{"formula": "CdNiF6", "sg": "R-3", "xc": "r2SCAN+rVV10", "modulus of rigidity [GPa]": 6, "Young's modulus of elasticity [GPa]": 16}
{"formula": "GdMg4Rh5", "sg": "P4/m", "xc": "r2SCAN meta-GGA", "density ρ [g/cm³]": 8.05, "energy above the lowest-energy combination of other phases [meV atom⁻¹]": -1, "E_coh [eV per atom]": 4.35, "density of states at the Fermi energy [per eV per atom]": 0.43}